Computed values

Calculations on Hg4Zn3Cd3S6Te4 (Cm) with GGA-PBEsol yield a mixing energy relative to Hg₂Cd₃S₃Te₂ and Hg₂Zn₃S₃Te₂ in the R3m structure of 0.827 meV/atom.